{"compound": "Nb4Sn3", "space_group": "I4/mmm", "method": "PET-OMat-S (machine-learned potential)", "volume [A^3/atom]": 19.9}
{"compound": "Al2GeMgO6", "space_group": "P-3m1", "system": "(0001) plane strained biaxially by -0.8%", "method": "HSE06+D3", "volume [A^3/atom]": 10.4}
{"compound": "Co4FeMn5", "space_group": "P4/mmm", "method": "DFT-PBEsol", "volume [A^3/atom]": 11.0}
{"compound": "Sr2UCdO6", "space_group": "Fm-3m", "method": "SCAN+rVV10", "volume [A^3/atom]": 15.4}